* bare NiAl(110) surface, etch step HBr(g) → Br (on 1 Al and 2 Ni) + H (on 1 Al and 1 Ni) (HBr breaking its H-Br bond), lateral cell area of 0.92 nm²: r²SCAN+rVV10 Bader charge on the reacting Ni atom in the transition state -1.78 e, Bader charge on the reacting Al atom in the transition state 1.62 e, Bader charge on the reacting Br atom in the transition state -0.31 e, Bader charge on the reacting H atom in the transition state 0.10 e